Calculated properties

Compound & Symmetry & System & Functional & Result & lab value \\
\hline
Cu$_2$Se$_5$Sr$_2$Zr & C2/m & - & r²SCAN & a 13.59 Å; unit-cell parameter b 4.042 Å; c-axis length 9.513 Å; calculated density 5.582 g/cm3; mean nearest-neighbour (NN) spacing 2.570 Å; conventional unit cell angle β 116.1 degrees & - \\
o-HfO$_2$ & Pca2$_1$ & -3% uniaxial strain along [010] & r²SCAN & a 5.274 Å; unit-cell parameter b 4.858 Å; c-axis length 5.074 Å; calculated density 10.76 g/cm3; mean nearest-neighbour (NN) spacing 2.036 Å; shortest bond length from Hf to its first coordination sphere 2.004 Å & unstrained HfO2 (phase not stated): density = 10.108 g/cm³ (X-ray diffraction) \\
Se$_5$Sn$_4$Sr & Immm & - & r²SCAN & a 4.304 Å; unit-cell parameter b 6.077 Å; c-axis length 21.55 Å; calculated density 5.642 g/cm3; mean nearest-neighbour (NN) spacing 3.017 Å; average distance between Se and its 6 nearest neighbours 3.043 Å & - \\
BaCaGe$_6$Ir$_2$ & Amm2 & at 12 GPa & r²SCAN & a 6.144 Å; unit-cell parameter b 6.113 Å; c-axis length 9.819 Å; calculated density 8.985 g/cm3; mean nearest-neighbour (NN) spacing 2.544 Å; shortest bond length from Ca to its first coordination sphere 3.178 Å & - \\
Te & R-3 & - & HSE & a 12.29 Å; c-axis length 5.291 Å; calculated density 5.506 g/cm3; mean nearest-neighbour (NN) spacing 2.780 Å; shortest bond length from Te to its first coordination sphere 2.780 Å; longest center-to-vertex distance in the Te coordination polyhedron 3.694 Å & Te (hexagonal-rhombohedral, metallic, P3121): density = 6.24 g/cm³ \\
BrCl$_4$IRb$_2$Se & I4mm & +2.4% biaxial strain in the (110) plane & r²SCAN & a 7.503 Å; c-axis length 10.51 Å; calculated density 3.362 g/cm3; mean nearest-neighbour (NN) spacing 2.763 Å; shortest bond length from Se to its first coordination sphere 2.419 Å; longest center-to-vertex distance in the Se coordination polyhedron 2.773 Å & - \\
WC-type SeZr & - & - & GGA-PBEsol & a 3.530 Å; c-axis length 3.599 Å; calculated density 7.278 g/cm3; mean nearest-neighbour (NN) spacing 2.719 Å; shortest Zr nearest-neighbor distance 2.719 Å & - \\
tetragonal perovskite BaO$_3$Ti & - & - & r²SCAN & a 3.973 Å; c-axis length 4.110 Å; calculated density 5.969 g/cm3; mean nearest-neighbour (NN) spacing 2.085 Å; shortest bond length from Ti to its first coordination sphere 1.822 Å & a = 3.989, c = 4.029 Å (tetragonal perovskite type), density = 6.02 g/cm³ (300 K) \\